Calculated properties

We ran an optimally tuned hybrid (PBE-based) on ScSrTe₄Y (Pnma, #62) and found that its short-range HFX fraction α_SR (tuned) is 36.4 % and its spread Ω of the Wannier function used in the optimal tuning is 3.45 Å².